| Formula | Space group | System | Theory | Remark | Impurity–vacancy binding energy (positive if attractive) [eV] |
|---|---|---|---|---|---|
| TiN | Fm-3m | Cu diffusing by the vacancy mechanism, substitutional on the Ti site, paired with V_Ti | r²SCAN | not checked against measurements | -0.02 |
| NiSi | Pnma | Co migration by the vacancy mechanism, on Ni's site, paired with a vacancy of Ni, axes b < a < c | r²SCAN | not checked against measurements | 0.05 |
| TiC | Fm-3m | Ru migration by the vacancy mechanism, on Ti's site, paired with a vacancy of Ti | PBEsol on r²SCAN geometries | not checked against measurements | 0.70 |
| NiAl | Pm-3m | Mg migration by the vacancy mechanism, on Ni's site, paired with a vacancy of Ni | PBEsol on r²SCAN geometries | not checked against measurements | 0.10 |
| WSi2 | I4/mmm | Sn migration by the vacancy mechanism, on Si's site, paired with a vacancy of Si | RPBE on r²SCAN geometries | not checked against measurements; may not be converged with the cell's size | 0.50 |
| NbB2 | P6/mmm | Cu migration by the vacancy mechanism, on Nb's site, paired with a vacancy of Nb | RPBE on r²SCAN geometries | not checked against measurements | 0.10 |
| TaSi2 | P6222 | Cu diffusing by the vacancy mechanism, substitutional on the Si site, paired with V_Si | r²SCAN | not checked against measurements | -0.12 |
| RuAl | Pm-3m | Pt diffusing by the vacancy mechanism, substitutional on the Ru site, paired with V_Ru | RPBE on r²SCAN geometries | not checked against measurements | 0.12 |
| TaC | Fm-3m | Si migration by the vacancy mechanism, on C's site, paired with a vacancy of C | PBEsol on r²SCAN geometries | not checked against measurements | 0.13 |
| CuAl2 | I4/mcm | Hf diffusing by the vacancy mechanism, substitutional on the Al site, paired with V_Al | optB86b-vdW on r²SCAN geometries | not checked against measurements | 1.01 |
| HfN | Fm-3m | Li diffusing by the vacancy mechanism, substitutional on the Hf site, paired with V_Hf | r²SCAN | not checked against measurements | -0.04 |
| Al3Sc | Pm-3m | Ga migration by the vacancy mechanism, on Al's site, paired with a vacancy of Al | optB86b-vdW on r²SCAN geometries | not checked against measurements | 0.08 |